{"compound": "Au3SbSe4", "space_group": "P-43m", "method": "DFT-r2SCAN", "density [g/cm³]": 9.068, "mean distance to the nearest neighbour [Å]": 2.703, "lattice constant a [Å]": 5.732, "mean distance from the Sb site to its 4 nearest neighbours [Å]": 2.866}
{"compound": "MgSc2SiO6", "space_group": "R3, #146", "method": "DFT-PBEsol", "hole mass (harmonic mean over directions) [m_e]": 2.014, "shear modulus (Hill average) [GPa]": 94.15, "Young's modulus (Hill average) [GPa]": 237.9, "elastic constant C11 [GPa]": 346.6, "elastic constant C12 [GPa]": 157.4}
{"compound": "Y6Zn3AlGa2", "space_group": "Immm", "method": "DFT-r2SCAN", "lowest optical phonon at the zone centre (negative if imaginary) [cm⁻¹]": 55.47}
{"compound": "Pb2FeO2F2", "space_group": "I4/mmm, #139", "method": "PET-OMat-S (machine-learned potential)", "elastic constant C44 [GPa]": 23.16, "Poisson's ratio (Hill average)": 0.347, "longitudinal speed of sound in a polycrystal [km/s]": 4.026, "transverse speed of sound in a polycrystal [km/s]": 1.947, "elastic Debye temperature [K]": 257.5}